Formula; Case; Method; Remark; Lower limit of log10 of the uptake-rate ratio W(110)/Si3N4 at 250 °C; Lower limit of log10 of the uptake-rate ratio W(110)/Si3N4 at 350 °C; Upper estimate of log10 of the uptake rate on W(110) relative to Si3N4 at 250 °C; Upper estimate of log10 of the uptake rate on W(110) relative to Si3N4 at 350 °C
bare W(110) versus amorphous Si3N4 with 4.3 NH2 and 4.3 NH per nm²; "initial uptake of bis(cyclopentadienyl)dimethylhafnium after the inhibitor acetylacetone (enol) (100 Pa; a layer with a one-molecule gap in each cell wherever it stays), precursor at 10 Pa"; transition-state theory on r2SCAN+rVV10 (no better than guessing on published processes); "this method missed its lab check on sticking probabilities; first steps on ideal surfaces, not a film's selectivity; one patch of a glass that a learned potential made; the limits are for a further step that takes 1 s or no time; the slab has a lower form; this approach missed its lab check on selectivity; uptake on W(110) is rough"; -2.3; -4.1; 7.9; 7.7